Computed values

compound & space group & case & theory & remark & result \\
\hline
tetragonal Ta$_{2}$Zr$_{2}$Ru & I4/mmm, No. 139 & - & r2SCAN meta-GGA & doubtful: it relaxed to a cell whose proportions differ from the given one's by over 8% & N(E) within ~0.2 eV of E$_{F}$ 0.852 states/eV per atom; G$_{VRH}$ 60.34 GPa; Young's modulus (Voigt–Reuss–Hill average) 157.9 GPa; elastic stiffness constant C$_{11}$ 259.0 GPa; elastic stiffness constant C$_{12}$ 71.09 GPa; elastic stiffness constant C$_{13}$ 91.64 GPa \\
tetragonal Ta$_{5}$Fe & P4/mmm, No. 123 & +1.2% biaxial strain in the (100) plane & r2SCAN meta-GGA & - & N(E) within ~0.2 eV of E$_{F}$ 0.862 states/eV per atom; electron spin polarization in an energy window around E$_{F}$ 5.83 %; maximum local spin moment 1.739 μB; E$_{strain}$ 4.110 meV atom⁻¹; mean in-plane stress σ$_{∥}$ (positive = tensile) 3.118 GPa \\
orthorhombic Ba$_{2}$MgCd$_{3}$Ge$_{4}$ & C222, No. 21 & +1% biaxial strain in the (001) plane & r2SCAN meta-GGA & doubtful & N(E) within ~0.2 eV of E$_{F}$ 0.304 states/eV per atom \\
hexagonal Be$_{5}$Sc & P6/mmm, No. 191 & - & DFT (PBEsol) & - & N(E) within ~0.2 eV of E$_{F}$ 0.283 states/eV per atom; G$_{VRH}$ 105.8 GPa; Young's modulus (Voigt–Reuss–Hill average) 241.0 GPa; elastic stiffness constant C$_{11}$ 224.5 GPa; elastic stiffness constant C$_{12}$ 66.33 GPa; elastic stiffness constant C$_{13}$ 36.09 GPa \\
cubic MgPtCuGa & F$\bar{4}$3m, No. 216 & - & BLYP & - & N(E) within ~0.2 eV of E$_{F}$ 0.316 states/eV per atom; average Fermi velocity 10.35 10⁵ m/s \\
NiCu3 & Pm-3m & - & r2SCAN meta-GGA & - & N(E) within ~0.2 eV of E$_{F}$ 0.506 states/eV per atom; average Fermi velocity 4.545 10⁵ m/s \\
SrScIn & P4/nmm & - & DFT (PBEsol) & - & N(E) within ~0.2 eV of E$_{F}$ 0.698 states/eV per atom; G$_{VRH}$ 17.77 GPa; Young's modulus (Voigt–Reuss–Hill average) 45.84 GPa; elastic stiffness constant C$_{11}$ 58.74 GPa; elastic stiffness constant C$_{12}$ 16.71 GPa; elastic stiffness constant C$_{13}$ 30.85 GPa \\
C49 TiSi$_{2}$ & Cmcm, No. 63 & - & r2SCAN+D3(BJ) & - & N(E) within ~0.2 eV of E$_{F}$ 0.241 states/eV per atom \\
orthorhombic InAlAsBi & Pmmn, No. 59 & - & HSE06 hybrid DFT & doubtful: the cells may differ in a second way, such as a distortion that only some of them made, so their differences needn't come from the stated change & N(E) within ~0.2 eV of E$_{F}$ 0.267 states/eV per atom \\
tetragonal OsB & I4$_{1}$md, No. 109 & - & rev-vdW-DF2 & - & N(E) within ~0.2 eV of E$_{F}$ 0.542 states/eV per atom; average Fermi velocity 3.848 10⁵ m/s \\
hexagonal ZrSeTe & P6$_{3}$mc, No. 186 & - & r2SCAN+D3(BJ) & - & N(E) within ~0.2 eV of E$_{F}$ 0.141 states/eV per atom \\
tetragonal Ta$_{5}$W$_{3}$ & P4/mmm, No. 123 & - & r2SCAN+SOC & - & N(E) within ~0.2 eV of E$_{F}$ 0.888 states/eV per atom \\